First-principles data

- ordered Ga₀.₅Al₁.₅O₃ [R3]: r2SCAN+U crystallographic density D_x 4.67 g/cc, energy above the convex hull of competing phases 10 meV per atom
- NbTaW [Fmm2]: r²SCAN crystallographic density D_x 14.73 g/cc, energy above the convex hull of competing phases 45 meV per atom, E_coh 7.48 eV per atom, density of states at the Fermi energy 0.93 per eV per atom
- AlAs₃Ca₃ [Pnma]: r²SCAN crystallographic density D_x 3.60 g/cc, energy above the convex hull of competing phases -32 meV per atom, E_coh 3.91 eV per atom
- C₂Nb₂Ta [R-3m]: r²SCAN crystallographic density D_x 10.07 g/cc, energy above the convex hull of competing phases 31 meV per atom, E_coh 7.86 eV per atom, density of states at the Fermi energy 0.32 per eV per atom